{"compound": "Ba2ZnSb2", "space_group": "#72", "method": "r²SCAN+rVV10", "density [g/cm³]": 5.46, "energy above competing phases [meV/atom]": -58, "cohesive energy [eV/atom]": 3.42}
{"compound": "NaSbO2", "space_group": "C2/c", "method": "hybrid DFT (HSE06)", "calculated band gap [eV]": 2.33}
{"compound": "KCuTe2", "space_group": "I4/mmm", "method": "r²SCAN+rVV10", "magnetic moment [μB per atom]": 0.00}
{"compound": "Li7TiSi", "space_group": "#156", "method": "DFT (r2SCAN)", "volume [Å³ per atom]": 17.3}
{"compound": "Ba4AlSi3", "space_group": "#12", "method": "r²SCAN, from the Fermi surface", "mean plasma frequency [eV]": 1.50}
{"compound": "Ho2Ni2BeB6", "space_group": "#65", "method": "DFT (r2SCAN)", "phonon-limited resistivity at 300 K [μΩ cm]": 31.6}
{"compound": "K2TeSe2", "space_group": "#36", "method": "DFT (r2SCAN)", "remark": "without LO-TO splitting", "highest zone-center phonon [cm⁻¹]": 215}
{"compound": "Sr2Ti3O8", "space_group": "#12", "method": "DFT (r2SCAN)", "magnetic moment [μB per atom]": 0.00}